At the DFT (PBE) level, the (11$\bar{2}$0) surface of hexagonal ScY$_2$AlO$_6$ (P$\bar{6}$m2) (film thickness 3.5 Å) shows an E$_{surf}$ of 0.9 J/m^2.
At the vdW-DF level, the (001) surface of cubic PtGa (P2$_1$3) (film thickness 9.9 Å) (remark: doubtful: it includes the strain energy of another functional's geometry) shows an E$_{surf}$ of 0.9 J/m^2.